First-principles data

Hg(Ge) in germanium (Ge) (spin state with total moment 1 μB for defect charge -1 and 0 μB for defect charge -2) was studied in r2SCAN (remark: the carrier changes its orbital on the way; depends on the cell's size; from an extrapolated curve; such barriers missed their lab check, and real ones can be far lower), where its classical hole capture barrier at charge -2 from the configuration coordinate diagram equals 0.63 eV.

P(O) in alpha-quartz silica (spin state with total moment 0 μB for defect charge +5 and 1 μB for defect charge +4) was studied in DD-r2SCAN (remark: it has rearranged away from the named sites; an unsure charge correction; one vibration describes it poorly; such barriers missed their lab check, and real ones can be far lower), where its classical hole capture barrier at charge +4 from the configuration coordinate diagram equals 0.27 eV and its activation barrier for capture of a hole at charge +4, Marcus model equals 0.00 eV.

Interstitial Mo in monoclinic HfO2 (space group P21/c) (net spin 1 μB at charge +3 and 2 μB at charge +2, in a metastable form at charge +3) was studied in HISS (remark: such barriers missed their lab check, and real ones can be far lower), where its classical barrier to electron trapping by the defect in charge state +3, from configuration-coordinate curves equals 1.61 eV and its ΔE_b for e⁻ capture (Marcus), initial charge state +3 equals 1.48 eV.

Within r2SCAN, the V(O)-V(O) complex in monoclinic IGZO (InGaZnO4) (space group P2/m) (no cation disorder, O site with first shell of 1 Ga + 3 In at mean distance 2.15 Å and O site with first shell of 1 Ga + 3 In at mean distance 2.15 Å, net spin moment 1 μB in charge state +3 and 0 μB in charge state +2) (remark: one charge is never the lowest (negative U); such barriers missed their lab check, and real ones can be far lower) is found to have a classical barrier to electron trapping by the defect in charge state +3, from configuration-coordinate curves of 0.09 eV, a ΔE_b for e⁻ capture (Marcus), initial charge state +3 of 0.05 eV, a classical hole capture barrier at charge +2 from the configuration coordinate diagram of 0.02 eV and an activation barrier for capture of a hole at charge +2, Marcus model of 0.01 eV.

Cr on Si's site in diamond cubic Si (space group Fd-3m) (net spin 2 μB at charge 0 and 3 μB at charge -1) was studied in DD-r2SCAN (remark: may be a broken-symmetry spin state; from an extrapolated curve; such barriers missed their lab check, and real ones can be far lower), where its classical barrier to electron trapping by the defect in charge state 0, from configuration-coordinate curves equals 0.02 eV.

Within HSE06, interstitial H in α-Al2O3 (space group R-3c) (net spin 1 μB at charge 0 and 0 μB at charge -1) (remark: one charge is never the lowest (negative U); such barriers missed their lab check, and real ones can be far lower) is found to have a classical barrier to electron trapping by the defect in charge state 0, from configuration-coordinate curves of 0.09 eV, a ΔE_b for e⁻ capture (Marcus), initial charge state 0 of 0.06 eV, a classical hole capture barrier at charge -1 from the configuration coordinate diagram of 0.83 eV and an activation barrier for capture of a hole at charge -1, Marcus model of 0.62 eV.

Ag(Ti) in rutile titanium dioxide (spin state with total moment 0 μB for defect charge -1 and 1 μB for defect charge -2, metastable form of the defect at charge -2) was studied in DD-r2SCAN (remark: the spin is unsure; a lower electronic state was found; depends on the cell's size; from an extrapolated curve; such barriers missed their lab check, and real ones can be far lower), where its classical barrier to electron trapping by the defect in charge state -1, from configuration-coordinate curves equals 0.37 eV.

Within HISS, Rh(i) in gallium nitride (GaN) (spin state with total moment 2 μB for defect charge +1 and 1 μB for defect charge 0) (remark: one vibration describes it poorly; from an extrapolated curve; such barriers missed their lab check, and real ones can be far lower) is found to have a classical hole capture barrier at charge 0 from the configuration coordinate diagram of 2.13 eV.

The Be(Al)-V(Al) complex in aluminum nitride (AlN) (spin state with total moment 0 μB for defect charge -2 and 1 μB for defect charge -3) was studied in HSE06 (remark: the spin is unsure; may be a broken-symmetry spin state; the pair isn't bound at some charges; such barriers missed their lab check, and real ones can be far lower), where its classical barrier to electron trapping by the defect in charge state -2, from configuration-coordinate curves equals 2.39 eV, its ΔE_b for e⁻ capture (Marcus), initial charge state -2 equals 1.35 eV and its activation barrier for capture of a hole at charge -3, Marcus model equals 1.41 eV.

The Si(N)-V(N) complex in β-silicon nitride (space group P63/m) (N sites with 3 Si ligands, mean bond length 1.73 Å, and 3 Si ligands, mean bond length 1.74 Å, net spin moment 0 μB when the charge is 0 and 1 μB when it is -1, metastable geometry at charge -1) was studied in HISS (remark: one charge is never the lowest (negative U); such barriers missed their lab check, and real ones can be far lower), where its classical barrier to electron trapping by the defect in charge state 0, from configuration-coordinate curves equals 0.89 eV and its ΔE_b for e⁻ capture (Marcus), initial charge state 0 equals 0.70 eV.

Mg on Si's site in 4H-SiC (space group P63mc) (on the quasi-cubic site of Si, net spin 2 μB at charge 0 and 1 μB at charge -1) was studied in r2SCAN (remark: from an extrapolated curve; such barriers missed their lab check, and real ones can be far lower), where its classical hole capture barrier at charge -1 from the configuration coordinate diagram equals 0.11 eV.

A vacancy of Zr in monoclinic ZrO2 (space group P21/c) (net spin 1 μB at charge -1 and 0 μB at charge -2, in a metastable form at charge -1) was studied in HSE06 (remark: one charge is never the lowest (negative U); the host also self-traps holes; from an extrapolated curve; such barriers missed their lab check, and real ones can be far lower), where its classical hole capture barrier at charge -2 from the configuration coordinate diagram equals 0.07 eV.

Mn on Ga's site in beta-Ga2O3 (space group C2/m) (on the Ga site with 6 O neighbours at a mean 2.00 Å, net spin 4 μB at charge 0 and 5 μB at charge -1) was studied in HSE06 (remark: such barriers missed their lab check, and real ones can be far lower), where its classical barrier to electron trapping by the defect in charge state 0, from configuration-coordinate curves equals 0.07 eV and its ΔE_b for e⁻ capture (Marcus), initial charge state 0 equals 0.06 eV.

O on P's site next to Zn on Ga's site in zinc-blende GaP (space group F-43m) (net spin 1 μB at charge -1 and 0 μB at charge -2) was studied in r2SCAN (remark: one charge is never the lowest (negative U); the pair isn't bound at some charges; one vibration describes it poorly; such barriers missed their lab check, and real ones can be far lower), where its classical barrier to electron trapping by the defect in charge state -1, from configuration-coordinate curves equals 0.09 eV.